Compound, Symmetry, Case, Theory, Volume [Å³/atom]
Bi6 Ca1 In3 Sr2, C2/m, -, PET-OMat-S (machine-learned potential), 31.5
Al4 Ba1 S4 Se4 Sr1, C222, under an applied pressure of 4 GPa, PET-OMAD-S (machine-learned potential), 23.3
BaCaAu2P2, P-3m1, -, DFT (r2SCAN), 23.1
Cd7 S2 Se2 Te3, R3m, -, SG4, 29.7
Au1 C2 Rb1, P4₂/mmc, -, AM05, 28.0
In3 Ru1, P4₂/mnm, -1.2% equibiaxial strain in (110), DFT (r2SCAN), 22.1
SnBi4S7, P-3m1, -, rVV10, 26.6
As3 Nb3 P1 Sb2 Ta3, C2, under an applied pressure of 6 GPa, r²SCAN+SOC, 17.8
Mo2 Ni1 Pt1, Cmmm, -, MACE-MPA-0 (machine-learned potential), 14.4
Al4NP2As, Pm, -, r²SCANh, 17.9
Ga1 Li1 Mo1 Os1, F-43m, -, r²SCAN+SOC, 13.7
Al3 As1 In3 N5, P3m1, -, DFT (r2SCAN), 14.8
MoPd3, P63/mmc, -, DFT (PBEsol), 14.6
MgZrIrRh, F-43m, -, DFT (r2SCAN), 16.2
Cu2 Mg1 O1 Se3 Sn1, Cm, -, MACE-MPA-0 (machine-learned potential), 21.2
Al1 Bi1 Br1 S4 Sb1, Cm, -2.4% equibiaxial strain in (001), MACE-MPA-0+D3(BJ) (machine-learned potential), 23.0